According to r2SCAN, the point defect Ag_Hf in tetragonal HfO₂ has a distance from the Ag atom to its nearest neighbour, O (charge -4) of 2.37 Å and a displacement of the Ag atom from the lattice site (charge -4) of 0.02 Å.
At the HSE06 level, the point defect Ag_Ti in tetragonal BaTiO₃ (remark: the perfect host is probably unstable at 0 K) shows a distance from the Ag atom to its nearest neighbour, O (charge +1) of 1.95 Å, a displacement of the Ag atom from the lattice site (charge +1) of 0.20 Å, a distance from the Ag atom to its nearest neighbour, O (charge 0) of 2.00 Å, a displacement of the Ag atom from the lattice site (charge 0) of 0.11 Å, a distance from the Ag atom to its nearest neighbour, O (charge -1) of 2.01 Å and a displacement of the Ag atom from the lattice site (charge -1) of 0.13 Å.
According to HSE06, Ag on Hf's site in HfZrO4 in P21 (an ordered alloy) has a distance from the Ag atom to its nearest neighbour, O (charge -2) of 2.09 Å, a displacement of the Ag atom from the lattice site (charge -2) of 0.19 Å, a distance from the Ag atom to its nearest neighbour, O (charge -3) of 2.19 Å and a displacement of the Ag atom from the lattice site (charge -3) of 0.11 Å.
According to DD-RSH-CAM, the point defect Ag_Li in rhombohedral LiNbO₃ in R3c, rhombohedral (remark: this charge state isn't settled) has a distance from the Ag atom to its nearest neighbour, O (charge -1) of 2.21 Å and a displacement of the Ag atom from the lattice site (charge -1) of 0.51 Å.